Computed values

Ga diffusion along the (10-12)[1-210] symmetric tilt grain boundary in hcp Ru / GGA-PBEsol (remark: the same calculation in r2SCAN missed its lab check) / substitutional gallium energy relative to the most stable gallium state there: 0.00 eV / relative stability of the Ga_Ru–V_Ru pair (energy above the most stable Ga state there): 1.39 eV / excess energy of interstitial or interstitialcy Ga over the most favorable Ga state there: 3.92 eV
Ga diffusing along the Rh(111)/TiN(111) CSL interface (Ti termination), lattices matched 16:13 by surface cells, in-plane rotation 13.9°, TiN lattice strained to fit by -0.4% and -0.4% / r²SCAN (remark: this method missed its lab check; an idealized interface) / substitutional gallium energy relative to the most stable gallium state there: 0.00 eV